We ran rVV10 on SbB3N4 [P-6m2] and found that its density of states within about 0.2 eV of the Fermi energy is 0.309 states/eV per atom.
We ran DFT-PBEsol on Cd$_{3}$Mg$_{3}$SeTe$_{5}$ [Cm] and found that its density is 4.797 g/cc, its mean nearest-neighbour distance is 2.730 angstrom, its unit-cell edge length a is 23.39 angstrom, its b-axis length is 4.523 angstrom, its unit-cell parameter c is 7.818 angstrom and its conventional-cell β is 109.4 °.
When WP2 [C2/m] (+1% uniaxial strain along [001]) is calculated with DFT-PBEsol, the longest P bond length in the first coordination shell is 2.787 angstrom and the average strain perpendicular to the loading direction is -0.295 %.
We ran DFT (LDA) on BaOSeSr [P4/mmm] and found that its calculated smallest direct gap is 1.620 eV.
When ordered Ta$_{0.5}$Nb$_{0.5}$C [R$\bar{3}$m] (+3.6% equibiaxial strain in (0001), other strain components zero) is calculated with PBEsol+SOC, the density of states within about 0.2 eV of the Fermi energy is 0.382 states/eV per atom and the Fermi velocity averaged over the Fermi surface is 6.693 10⁵ m/s.
We ran MACE-MPA-0 (machine-learned potential) on TaMoSe2Te2 [P-6m2] (remark: doubtful: it includes the strain energy of another functional's geometry) and found that its E$_{form}$ is -0.57 eV atom⁻¹.
When GeSi7C7Sn [P3m1] (+0.5% uniaxial strain along [0001]) is calculated with MACE-MPA-0 (machine-learned potential), the elastic strain energy is 0.189 meV atom⁻¹ and the uniaxial stress σ (positive in tension) is 0.971 GPa.
When H$_{2}$HfO$_{6}$Sb$_{2}$ [P$\bar{3}$m1] is calculated with HSE06@PBE, the calculated smallest direct gap is 4.724 eV.
We ran SevenNet-l3i5 (machine-learned potential) on CrN$_{3}$V$_{2}$ [Immm] and found that its E$_{form}$ is -0.85 eV atom⁻¹.
When Er$_{3}$Pd$_{2}$V$_{9}$ [Immm] is calculated with DFT-PBE (remark: 4f levels left out), the calculated k-mesh bandgap (can be wider than the actual bandgap, values under 0.1 eV given as 0) is 0.00 eV.
When Cu$_{2}$LiNaSe$_{2}$ [P4mm] is calculated with PET-OMat-S (machine-learned potential), the atomic volume is 18.0 Å³ per atom.
We ran LAK on ordered In$_{0.8}$Ga$_{0.2}$P [Imm2] (uniaxial [001] strain of -1.2%) and found that its directionally averaged hole effective mass (harmonic mean) is 0.251 m_e.
When Nb4AsP3 [C2] is calculated with DFT-PBEsol (remark: doubtful: it includes the strain energy of another functional's geometry), the E$_{form}$ is -0.98 eV atom⁻¹.
When Ce$_{2}$O$_{6}$Zr [P$\bar{3}$m1] (+1.6% equibiaxial strain in (0001), other strain components zero) is calculated with DFT-PBE, the lowest zone-centre optic mode frequency (negative when imaginary) is -69.22 cm^-1, the average ε$_{∞}$ is 7.506 and the directionally averaged long-wavelength refractive index is 2.740.
When CoFe$_{4}$Ni$_{4}$Pt [Pm] (+4.5% equibiaxial strain in (001), other strain components zero) is calculated with DFT-PBE, the net magnetic moment μ is 1.59 μ_B/atom.
When AlNbO$_{8}$TaY [P2] (uniaxial [010] strain of +2%) is calculated with SevenNet-0 (machine-learned potential), the atomic volume is 12.0 Å³ per atom.
When In4As3P [P-43m] is calculated with DFT-PBE, the unit-cell edge length a is 6.129 angstrom, the density is 5.156 g/cc and the mean nearest-neighbour distance is 2.631 angstrom.
When ordered Ta$_{1.5}$Nb$_{0.5}$O$_{5}$ [Amm2] (uniaxial [100] strain of +1%) is calculated with DFT-PBEsol, the unit-cell edge length a is 7.214 angstrom, the b-axis length is 7.150 angstrom, the unit-cell parameter c is 9.431 angstrom, the density is 5.433 g/cc, the mean nearest-neighbour distance is 1.868 angstrom and the shortest Nb–neighbor distance in the first coordination shell is 1.854 angstrom.
When CoNi3 [Cmmm] (+2% biaxial strain in the (001) plane, other dimensions held) is calculated with MACE-MPA-0 (machine-learned potential), the elastic strain energy is 13.09 meV atom⁻¹ and the average of the two in-plane principal stresses (tension taken as positive) is 9.054 GPa.
We ran DFT-r2SCAN on Cr3Si-type AlMo$_{3}$ (-2.4% biaxial strain parallel to (001)) and found that its density of states within about 0.2 eV of the Fermi energy is 0.390 states/eV per atom, its elastic strain energy is 30.63 meV atom⁻¹ and its average of the two in-plane principal stresses (tension taken as positive) is -13.85 GPa.
When MnFePt2 [Pmmm] is calculated with MACE-MPA-0 (machine-learned potential) (remark: not the ground state), the G$_{H}$ is 71.04 GPa, the Hill Young's modulus E$_{H}$ is 189.8 GPa, the Hill-averaged Poisson ratio is 0.336, the polycrystalline longitudinal sound velocity is 4.469 km s⁻¹, the transverse wave speed c$_{T}$ in a polycrystalline solid is 2.220 km s⁻¹ and the Debye characteristic temperature from elastic data is 304.7 K.
We ran GFN1-xTB (tight binding) on ordered Ge$_{0.2}$Si$_{0.8}$C [R3m] and found that its atomic volume is 11.5 Å³ per atom.
We ran rSCAN on α-scandium and found that its density of states within about 0.2 eV of the Fermi energy is 1.896 states/eV per atom.
We ran PET-OMAD-S (machine-learned potential) on ZrTiSn2S8 [C2/m] (-2.4% biaxial strain in the (001) plane) and found that its atomic volume is 21.1 Å³ per atom.
We ran DFT-PBE on Co$_{5}$NiTa$_{2}$Ti$_{2}$ [P4/mmm] and found that its density is 10.17 g/cc, its mean nearest-neighbour distance is 2.565 angstrom, its unit-cell edge length a is 3.061 angstrom, its unit-cell parameter c is 14.14 angstrom and its mean Ta-site bond distance (CN = 9) is 2.597 angstrom.
We ran DFT-PBEsol on AgPt$_{3}$ [Cmmm] (uniaxial [001] strain of -1%) and found that its density of states within about 0.2 eV of the Fermi energy is 0.870 states/eV per atom, its elastic strain energy is 1.445 meV atom⁻¹ and its uniaxial stress σ (positive in tension) is -3.131 GPa.
When Hg$_{6}$STe$_{5}$ [Cm] is calculated with DFT-PBE, the calculated band gap is 0.00 eV.
We ran DFT-PBEsol on Ti5Si3 [P63/mcm] and found that its density is 4.465 g/cc, its mean nearest-neighbour distance is 2.544 angstrom, its unit-cell edge length a is 7.404 angstrom, its unit-cell parameter c is 5.070 angstrom and its average Ti-site bond length (first coordination sphere) is 2.873 angstrom. When it is measured, the density is 4.32 g/cm³ (pycnometry) and a = 7.465, c = 5.162 Å (Mn5Si3 type).
When ordered Na$_{1.5}$Li$_{0.5}$O [Pn$\bar{3}$m] is calculated with DFT-r2SCAN, the calculated smallest direct gap is 3.169 eV.
When BaCaCd$_{4}$Sb$_{4}$ [P2/m] is calculated with DFT-r2SCAN, the atomic volume is 30.9 Å³ per atom.
When Bi$_{2}$Ge$_{2}$Te$_{5}$ [Cm] (uniaxial [010] strain of -3%) is calculated with SevenNet-l3i5 (machine-learned potential), the atomic volume is 33.0 Å³ per atom.
When rock-salt SrS [Fm-3m] is calculated with r2SCAN+D3(BJ), the G$_{H}$ is 36.29 GPa, the Hill Young's modulus E$_{H}$ is 89.07 GPa, the elastic constant C$_{11}$ is 127.1 GPa, the elastic constant C$_{12}$ is 18.07 GPa and the elastic constant C$_{44}$ is 27.48 GPa.